At the DFT (PBE) level, MnFeAlSb [P21] (+3% uniaxial strain along [001]) shows a cell volume per atom of 15.0 A^3/atom.